First-principles data

[the learned potential PET-MAD, at its own relaxed structure and not DFT's] CsTlPbO2 (C2/m): mean atomic volume of the MLFF-optimized structure = 24.56 A^3/atom, MLIP formation energy (MLIP-relaxed structures) = -1.105 eV atom⁻¹, MLIP energy above competing phases (MLIP-relaxed structures) = 74 meV per atom
[the learned potential PET-MAD, at its own relaxed structure and not DFT's] KGaSn2S6 (No. 1): mean atomic volume of the MLFF-optimized structure = 26.88 A^3/atom, MLIP formation energy (MLIP-relaxed structures) = -0.771 eV atom⁻¹, MLIP energy above competing phases (MLIP-relaxed structures) = 20 meV per atom
[the learned potential PET-MAD, at its own relaxed structure and not DFT's] Na2Zr2S5 (No. 25): mean atomic volume of the MLFF-optimized structure = 23.34 A^3/atom, MLIP formation energy (MLIP-relaxed structures) = -1.666 eV atom⁻¹, MLIP energy above competing phases (MLIP-relaxed structures) = 85 meV per atom
[the learned potential PET-MAD, at its own relaxed structure and not DFT's] Th3SbN3I3 (R3m): mean atomic volume of the MLFF-optimized structure = 28.38 A^3/atom, MLIP formation energy (MLIP-relaxed structures) = -1.749 eV atom⁻¹, MLIP energy above competing phases (MLIP-relaxed structures) = 51 meV per atom